Computed values

DFT (PBEsol) predicts that Fe8P2Sb5As in Cm (remark: doubtful) has a mean first-shell distance at the Fe site of 2.527 Å. DFT (PBEsol) gives FePu₂ in P6̄2m, #189 (remark: doubtful: the result may have an error that comes from the set-up or the analysis) a mean first-shell distance at the Fe site of 2.772 Å.